First-principles data

zinc-blende ZnSe, germanium at the zinc position, global-minimum configuration found for each charge state | DD-r²SCAN (remark: not checked against measurements) | isotropic principal value of the elastic dipole (positive if it expands the crystal) (charge +2, Fermi level at the valence band top) 4.8 eV
zinc-blende GaP in No. 216, silicon at the phosphorus position, global-minimum configuration found for each charge state | r²SCAN (remark: not checked against measurements) | isotropic principal value of the elastic dipole (positive if it expands the crystal) (charge -1, Fermi level at the valence band top) 2.0 eV
zinc-blende GaSb in No. 216, chlorine in an interstitial position, at the lowest point of the migration energy curve | r²SCAN (remark: a rival form or path lies close; not checked against measurements) | isotropic principal value of the elastic dipole (positive if it expands the crystal) (charge -1, Fermi level at the valence band top) 8.0 eV
zinc-blende InP in No. 216, scandium at the indium position, global-minimum configuration found for each charge state | HSE | isotropic principal value of the elastic dipole (positive if it expands the crystal) (charge 0) 0.5 eV
wurtzite ZnO in P63mc, Hg on Zn's site, in its lowest form at each charge | HSE (remark: not checked against measurements) | isotropic principal value of the elastic dipole (positive if it expands the crystal) (charge 0) 8.4 eV
rock-salt TaC in No. 225, iridium at the tantalum position | r²SCAN (remark: not checked against measurements) | isotropic principal value of the elastic dipole (positive if it expands the crystal) -1.3 eV